Computed values

Task: estimate the LAK on r²SCAN geometries result for a Zn atom (bonded to 4 O; 2.50 Å from the defect) at interstitial H (charge +1; as a hydroxyl; nearest metals In at 2.5 Å, Zn at 2.5 Å, Zn at 2.6 Å, Zn at 2.8 Å and Zn at 2.8 Å) in a-InZnO (In:Zn = 1:5) (remark: such values missed their lab check; a learned potential made the glass; includes a lasting rearrangement of the glass; the sign means little, as η is near 1).
Answer: zinc-67 quadrupolar coupling C_Q -24.9 MHz

Q: What does r2SCAN meta-GGA give for an In atom (bonded to 5 O; 3.96 Å from the defect) at an O vacancy (charge 0; the missing O was bonded to 1 In and 2 Ga; nearest metals Ga at 1.6 Å, Ga at 1.6 Å, In at 2.3 Å, Ga at 3.5 Å and Ga at 3.8 Å) in amorphous phase of In-Ga-Zn-O with 2:3:1 cation stoichiometry (remark: not checked against measurements; a learned potential made the glass; with the core hole its sign may differ)?
A: The initial-state indium 1s core-electron binding energy minus its mean value in the film without defects is -0.03 eV and the initial-state indium 1s core-electron binding energy minus that of the same atom without the defect is -0.02 eV.